Simulation summary

crystal  space group  system  method  lattice energy (HSE06, no dispersion correction) [kJ mol⁻¹]
C4O2S4  P21/c, no. 14  scheme: MBD, parts: molecules  HSE06 without dispersion (on r2SCAN+rVV10's structures)  -2.2